Calculated properties

- delta′-NbN in P63/mmc, -1% biaxial strain in the (0001) plane: GGA-PBE (remark: without LO-TO splitting) highest Γ-point phonon frequency 642 cm^-1
- Si4 Ta1 Zr1 in Amm2: SevenNet-l3i5 (machine-learned potential) formation energy per atom -0.54 eV per atom